MgCdSn2P2As2 (space group P1), uniaxial [100] strain of -1.5% by PBEsol → energy difference ΔE with respect to the unstrained lattice 0.800 meV atom⁻¹, stress along the uniaxial loading direction (positive for tension) -0.637 GPa
InAl3N3P (space group Pm), -0.75% (001) biaxial strain by PBEsol → energy difference ΔE with respect to the unstrained lattice 1.423 meV atom⁻¹, average in-plane normal stress (+ tensile, − compressive) -2.103 GPa
RbKCaSnO4 (space group P2/m), +1.5% biaxial strain in the (001) plane by r2SCAN+rVV10+SOC → energy difference ΔE with respect to the unstrained lattice 4.390 meV atom⁻¹, average in-plane normal stress (+ tensile, − compressive) 3.021 GPa
γ-Si3N4 (space group Fd-3m), strained +3.6% in shear between [001] and [110] by OFR2 → energy difference ΔE with respect to the unstrained lattice 11.24 meV atom⁻¹, shear stress σs 12.02 GPa
SnS (tin sulfide) (space group Cmc2_1), -4.5% (001) biaxial strain by rev-vdW-DF2 → energy difference ΔE with respect to the unstrained lattice 19.84 meV atom⁻¹, average in-plane normal stress (+ tensile, − compressive) -2.912 GPa
Rh3Pt3Au2Zn4 intermetallic (space group I4/mmm), uniaxial [001] strain of -0.8% by SevenNet-0 (machine-learned potential) → energy difference ΔE with respect to the unstrained lattice 0.062 meV atom⁻¹, stress along the uniaxial loading direction (positive for tension) -0.167 GPa
ScInSe2 (scandium indium selenide) (space group P6_3/mmc), -2% (0001) biaxial strain by r2SCAN-L → energy difference ΔE with respect to the unstrained lattice 5.764 meV atom⁻¹, average in-plane normal stress (+ tensile, − compressive) -1.886 GPa
TaPtSe3Te (space group Cm), -2.4% (100) biaxial strain by vdW-DF-cx → energy difference ΔE with respect to the unstrained lattice 11.25 meV atom⁻¹, average in-plane normal stress (+ tensile, − compressive) -3.248 GPa